According to r2SCAN+rVV10, Cmcm HfSi2(010) on P42/nmc HfO2(001) (remark: this method failed a lab check: work of separation) has an interface separation energy of 2.50 J m-2.
At the r2SCAN+rVV10 level, P63/mmc Hf(10-11) on C2/c Cu6Sn5(110) shows an interface separation energy of 3.11 J m-2, a minimum distance across the interface d_min of 2.57 Å and an interfacial contact potential of -0.344 eV.